Task: estimate the r2SCAN+rVV10 result for the Sn2MnS2Cl2 (11-1) surface (C2/m).
Answer: surface energy per unit area 0.34 J m-2

Task: estimate the DFT-r2SCAN result for Hf2ScGe3 (Pnma).
Answer: magnetization M 0.00 μB per atom

Task: estimate the DFT-r2SCAN result for ordoñezite (ZnSb2O6).
Answer: bulk modulus B_0 196 GPa

Task: estimate the DFT-HSE06 result for InCuS2 (Cm).
Answer: calculated smallest valence-to-conduction band separation at the same k-point 0.84 eV, mass per unit volume 4.66 g/cc and E_hull (compound itself excluded from the hull) 34 meV atom⁻¹
Experimentally, InCuS2 (chalcopyrite, I-42d) has a band gap of 1.55 eV. Experimentally, InCuS2 (roquesite, I-42d) has a density of 4.8 g/cm³ (given as specific gravity).